DFT results

* tetragonal CuGaS2 (101)/hexagonal ZnO (11-20) junction: r²SCAN+rVV10 with HSE06 band edges valence offset (film less substrate) 1.64 eV, conduction offset (film less substrate) 1.31 eV
* Pm-3m BaNbO3(100) on C2/m TiO(20-1): r²SCAN+rVV10 work of separation 3.40 J/m², shortest distance across 2.03 Å, contact potential -0.260 eV
* film of orthorhombic Mo2C (010) on cubic V3Si (110): r²SCAN+rVV10 work of separation 6.05 J/m², shortest distance across 1.95 Å, contact potential 0.483 eV
* orthorhombic CdP2 (100)/cubic BP (110) junction: r²SCAN+rVV10 with HSE06 band edges valence offset (film less substrate) -0.0430 eV, conduction offset (film less substrate) 0.124 eV
* monoclinic ZnV2O6 (001)/rhombohedral SrCN2 (01-12) junction: r²SCAN+rVV10 with HSE06 band edges valence offset (film less substrate) -0.876 eV, conduction offset (film less substrate) -1.70 eV
* Au(001) on Li3PO4(110) (lithiophosphate structure): r²SCAN+rVV10 (remark: this method failed a lab check: a work of adhesion's change between two substrates) work of separation 0.500 J/m², work of adhesion (at most twice the metal's surface energy) 0.498 J/m², contact angle 130 degrees
* HfS2 on MoS2: r²SCAN+rVV10 with HSE06 band edges (remark: this method failed a lab check: barrier for holes) hole barrier from the lower sheet into the upper 0.630 eV
* orthorhombic PrScO3 (101)/cubic SrTiO3 (100) junction, coincidence cell 3: r²SCAN+rVV10 with HSE06 band edges (remark: 4f levels left out) valence offset (film less substrate) 0.0850 eV, conduction offset (film less substrate) 2.82 eV